Compound & Space group & System & Method & Remark & Result & experimental value \\
\hline
Al2 O3 (11-20) & R-3 & 9.6-Å-thick slab & DFT (PBEsol) & - & EA 3.66 eV & Al2 O3 (amorphous): electron affinity = 3 eV \\
hexagonal diamond Si & P63/mmc & (10-10) surface, 16.7 Å film, hydrogen-capped & PBE0@PBE & doubtful: differences from other cells or methods may come from unequal k-meshes, smearings or other settings & EA 3.21 eV & - \\
Mo1 Se2 Te2 W1 & - & two-dimensional (2D) nanosheet & HSEsol & doubtful: this k-mesh is coarse for a metal & E_vac − EF 4.72 eV & - \\
Si1 Ta2 (100) & I4/mcm & 9.2-Å-thick slab & PW91 & - & E_vac − EF 3.92 eV & - \\
Mg1 O6 Ta2 & P42/mnm & Ti at the Ta position, site fraction 1/8 & DFT (PBEsol) & - & lattice constant a 4.718 Å; c-axis length 9.161 Å; mean distance between the dopant and its 6 nearest neighbours 1.966 Å; lattice volume change on a per-atom basis -0.634 % & - \\
In3 O6 Sc1 & Pc & - & DFT (PBEsol) & doubtful: it includes the strain energy of another functional's geometry & formation energy referenced to the Pbcn phases of In2O3 and Sc2O3 13.45 meV/atom & - \\
CuIrAl & Pmmm & neutral Ir vacancy, 24-atom cell, from the pure elements & PET-MAD-S 1.6 (machine-learned potential) & - & defect formation enthalpy ΔHf 2.21 eV & - \\
Hf1 S2 Se2 Sn1 & Pm & - & HSEsol & doubtful: the step to a band edge, which was taken from another method's bands, may not hold here & calculated electronic gap between occupied and empty levels 0.000 eV & - \\
O4 Ti1 V1 (100) & Pmn21 & 8.7-Å-thick slab & DFT (PBE) & - & density of states N(E) averaged over approximately EF ± 0.2 eV 0.248 states/eV per atom; spin polarization P close to the Fermi level 73.66 %; largest local magnetic moment (spin contribution) 0.855 μB & - \\
Al3 As2 In1 Sb2 & Cmm2 & - & DFT (PBE) & - & average distance from As to its 4 nearest neighbors 2.573 Å & - \\
Fe1 Ni1 Si2 Y1 (100) & I-4m2 & 7.7-Å-thick slab & DFT (PBEsol) & doubtful & density of states N(E) averaged over approximately EF ± 0.2 eV 0.774 states/eV per atom & - \\
InGaAsBi & R3m & - & DFT (PBEsol) & - & compression modulus 48 GPa & - \\